DFT results

AlCo2Tb2 in Immm, orthorhombic, (100)-oriented surface, 6.0 Å thick; PBEsol; net magnetization 2.47 μ_B/atom
GeOsSc in P-62m, hexagonal; mBEEF; theoretical bandgap energy 0.00 eV
Ga2AsSb in Cm, Be substituting for Ga (site 8 of 8), 1 in 24; r2SCAN; theoretical largest eigenvalue gap in the neighborhood of the Fermi level 0.482 eV; theoretical energy of the lowest unoccupied state relative to the highest occupied state 0.000 eV; vs experiment: undoped GaAs0.5Sb0.5 (alloy, F-43m): band gap = 0.81 eV
BaN2O4SrTa2 in Cm, monoclinic; r2SCAN; formation energy from the elements -2.68 eV/atom
celestite (strontium sulfate), (001)-oriented surface, 6.9 Å thick; MACE-MPA-0 (machine-learned potential); γ_surf 0.48 J/m2
AlMn4W in F-43m, cubic, Fe-on-Mn substitution, sublattice concentration 1/16; PBEsol; near-Fermi-level density of states (DOS, window half-width ≈ 0.4 eV) 1.228 states/eV per atom; spin polarisation in the vicinity of the Fermi level 5.83 %; max. atomic spin moment ms 1.135 Bohr magnetons
HfNb2O9Sr3 in P4/mmm, tetragonal, neutral Sr vacancy (site 1 of 2), 30-atom supercell, referenced to the pure elements; HSE06 (remark: doubtful: it includes the strain energy of another functional's geometry); defect formation enthalpy ΔHf 1.90 eV
FeSc6Zn5 in C2/m, monoclinic, Y-on-Sc substitution (next to 1 Fe, 6 Sc and 7 Zn), sublattice concentration 1/12; r2SCAN+rVV10+SOC; substitution energy E_sub 0.31 eV
Pd2Ti in I4/mmm, tetragonal, Au-on-Ti substitution, 20% Au-doped; TASK; near-Fermi-level density of states (DOS, window half-width ≈ 0.4 eV) 0.565 states/eV per atom
ScSn2Zr5 in I4/mmm, tetragonal; PBEsol; bulk modulus B 104 GPa
Al9NbTiW in Cm, monoclinic, Hf-on-Nb substitution, sublattice concentration 1/5; r2SCAN; substitution energy E_sub 0.33 eV
cubic Laves phase terbium dialuminide, Sn-on-Al substitution, sublattice concentration 1/16; PBEsol; substitution energy E_sub -0.05 eV
InAl3PAs3 in Pm, Si substituting for P (site 2 of 2), 1 in 4; HSE06; theoretical largest eigenvalue gap in the neighborhood of the Fermi level 1.618 eV; theoretical energy of the lowest unoccupied state relative to the highest occupied state 0.000 eV
Se4SnZr in Imm2, orthorhombic, 2D form, 2 ML; r2SCAN (remark: doubtful); CBM depth below vacuum 5.33 eV
fluorite-type nickel disilicide, In-on-Ni substitution, sublattice concentration 1/16; BEEF-vdW; substitution energy E_sub 4.58 eV
H3OBr in R3m; TASK; theoretical bandgap energy 7.37 eV
Ba2O5Y2 in C2/m, monoclinic, (010)-oriented surface, 8.5 Å thick; r2SCAN; VBM depth below vacuum 3.58 eV
Cl3INV in P-1, triclinic, 2D form, 2 ML; rev-vdW-DF2; VBM depth below vacuum 6.54 eV
FeNi5Pd2 in Pbam, orthorhombic, neutral Ni-on-Fe antisite defect, 32-atom supercell, referenced to the pure elements; HSE06 (remark: doubtful: it includes the strain energy of another functional's geometry); defect formation enthalpy ΔHf 0.20 eV
HfO6Pt2 in P-31m, trigonal, neutral O vacancy, 27-atom supercell, referenced to the pure elements; r2SCAN; defect formation enthalpy ΔHf 2.77 eV
Ga2MnPd3 in P4/mmm, tetragonal; PBEsol; volume 14.3 Å^3/atom
Ba9In4N in P-1, triclinic, neutral Ba-on-In antisite defect, 28-atom host supercell; r2SCAN; near-Fermi-level density of states (DOS, window half-width ≈ 0.4 eV) 0.895 states/eV per atom
Rh2PdSb in I4/mmm, neutral Sb vacancy, 32-atom cell, from the pure elements; optB88-vdW (remark: doubtful: it includes the strain energy of another functional's geometry); defect formation enthalpy ΔHf 1.90 eV
AgCl6CrTl2 in C2/m, monoclinic, Cd-on-Tl substitution, sublattice concentration 1/8; r2SCAN; total magnetization of the cell 13 Bohr magnetons; max. atomic spin moment ms 3.096 Bohr magnetons